{"formula": "ZnCu2I4", "sg": "I-42m, No. 121", "case": "cadmium substitutional on copper, 1 in every 10 substituted", "xc": "N12", "remark": "doubtful: the moment doesn't fit the electron count, so bands are partly filled on this k-mesh", "M_tot per cell [μB]": 0.682, "largest on-site spin moment [μB]": 0.180}
{"formula": "γ-GaSe", "sg": "R3m, No. 160", "case": "bismuth substitutional on gallium (site 1 of 2), 1 in every 14 substituted", "xc": "rVV10", "substitution energy E_sub [eV]": 1.76}
{"formula": "ZnGaInO4", "sg": "R3m, No. 160", "case": "rhenium substitutional on gallium, 1 in every 4 substituted", "xc": "PET-OMat-S (machine-learned potential)", "substitution energy E_sub [eV]": 4.60}
{"formula": "CsTiTe2", "sg": "C2/c", "case": "(001) surface, 5.9 Å film", "xc": "DFT (PBEsol)", "total magnetic moment per atom [Bohr magnetons per atom]": 0.25}
{"formula": "AlNi2Ti", "sg": "P6_3/mmc, No. 194", "case": "neutral titanium antisite on the nickel site, 32-atom simulation cell", "xc": "HISS", "density of states within about 0.4 eV of the Fermi energy [states/eV per atom]": 0.389}
{"formula": "InHBr(001)", "sg": "C2/m, No. 12", "case": "d_slab = 4.5 Å", "xc": "HSE06 hybrid DFT", "E_vac − E_VBM [eV]": 5.96}
{"formula": "InZnLa2", "sg": "P4/mmm, No. 123", "xc": "r2SCAN meta-GGA", "lattice parameter a [Å]": 3.840, "cell length c [Å]": 7.785, "mass per unit volume [g/cc]": 6.625, "average nearest-neighbor distance [Å]": 3.296, "smallest interatomic separation [Å]": 3.248}
{"formula": "OsHfP", "sg": "P31m, No. 157", "case": "neutral vacancy on the osmium sublattice, 27-atom simulation cell", "xc": "MS2", "density of states within about 0.4 eV of the Fermi energy [states/eV per atom]": 0.411}
{"formula": "Ta5AlSi2", "sg": "Fmmm", "xc": "HISS", "density of states within about 0.4 eV of the Fermi energy [states/eV per atom]": 0.188}
{"formula": "BiCa2O4", "sg": "I4_1/amd, No. 141", "case": "antimony substitutional on bismuth, 1 in every 4 substituted", "xc": "r2SCAN meta-GGA", "density of states within about 0.4 eV of the Fermi energy [states/eV per atom]": 0.245}
{"formula": "CoFe2Mn3", "sg": "Cmm2, No. 35", "xc": "MACE-MPA-0 (machine-learned potential)", "formation energy [eV per atom]": 0.06}
{"formula": "ScMgSe2", "sg": "P-3m1, No. 164", "xc": "DFT-LDA", "density of states within about 0.4 eV of the Fermi energy [states/eV per atom]": 0.386}
{"formula": "HfPdAu2", "sg": "Pmmn", "case": "(001) surface, 5.0 Å film", "xc": "HSE06 hybrid DFT", "remark": "doubtful", "work function φ [eV]": 4.57}
{"formula": "Zn5CdS2Se4", "sg": "P3m1, No. 156", "case": "phosphorus substitutional on selenium (site 1 of 4), 1 in every 12 substituted", "xc": "r2SCAN meta-GGA", "lattice parameter a [Å]": 3.983, "cell length c [Å]": 19.59, "average bond length at the dopant site (4 nearest neighbors) [Å]": 2.311, "relative change in mean atomic volume [%]": -0.801}
{"formula": "Pt2Zr2Te3Se5", "sg": "Pm, No. 6", "xc": "r2SCAN+rVV10", "mass per unit volume [g/cc]": 7.286, "average nearest-neighbor distance [Å]": 2.659, "lattice parameter a [Å]": 6.669, "unit-cell edge length b [Å]": 3.853, "cell length c [Å]": 11.98, "conventional unit cell angle β [°]": 90.09}
{"formula": "Mg3Pd", "case": "(11-20) film, about 12 Å thick", "xc": "r2SCAN meta-GGA", "work function φ [eV]": 3.90}
{"formula": "AlCu4Sc5", "sg": "P4/mmm, No. 123", "xc": "HSE06 hybrid DFT", "remark": "doubtful: it includes the strain energy of another functional's geometry", "formation energy [eV per atom]": -0.33}
{"formula": "Pd3Co3Fe(010)", "sg": "Imm2, No. 44", "case": "d_slab = 5.3 Å", "xc": "HSE06 hybrid DFT", "remark": "doubtful: it includes the strain energy of another functional's geometry", "surface formation energy [J m⁻²]": 1.67}
{"formula": "Ir4Sb3AsS4", "sg": "R3, No. 146", "xc": "rSCAN", "remark": "doubtful: it includes the strain energy of another functional's geometry", "formation energy [eV per atom]": -0.60}
{"formula": "SnSrS2F(100)", "sg": "P4/nmm, No. 129", "case": "d_slab = 7.8 Å", "xc": "r2SCAN meta-GGA", "EA [eV]": 4.17}
{"formula": "Ti2VSi3", "sg": "Amm2", "case": "(010) surface, 9.3 Å film", "xc": "HISS", "density of states within about 0.2 eV of the Fermi energy [states/eV per atom]": 0.401}
{"formula": "SnAu3Mg2Sr3(010)", "sg": "Amm2, No. 38", "case": "d_slab = 6.7 Å", "xc": "r2SCAN meta-GGA", "remark": "doubtful", "work function φ [eV]": 2.68}
{"formula": "Mo2WSe6", "case": "neutral vacancy on the molybdenum sublattice (site 1 of 2) in a sheet, 27-atom supercell, referenced to the pure elements", "xc": "DFT (PBEsol)", "E_form [eV]": 5.95}
{"formula": "ScRu4Sn6", "sg": "I-42m", "xc": "SevenNet-l3i5 (machine-learned potential)", "formation energy [eV per atom]": -0.29}